First-principles data

- AuCrTe4 (P21/c): r2SCAN magnetization M 0.00 μ_B/atom